Simulation summary

1. Ba3CuAu (space group C2/m): r2SCAN+rVV10 smallest copper–copper separation d_min 2.41 Å, nearest-neighbour bond length d(Ba–Cu) 3.15 Å, nearest-neighbour bond length d(Ba–Au) 3.31 Å
2. m-zirconia, C(O), Wyckoff 4e, fractional coordinates (0.43, 0.17, 0.66), defect formation energy minimized over allowed chemical potentials: r2SCAN with HSE06 band edges (remark: further charges may be stable) formation energy in the +4 charge state with the Fermi level at the valence band maximum -6.79 eV, formation energy in the +3 charge state with the Fermi level at the valence band maximum -4.40 eV, formation energy in the +2 charge state with the Fermi level at the valence band maximum -1.40 eV, formation energy in the +1 charge state with the Fermi level at the valence band maximum 1.50 eV, formation energy in the 0 charge state with the Fermi level at the valence band maximum 4.66 eV, formation energy in the -1 charge state with the Fermi level at the valence band maximum 7.62 eV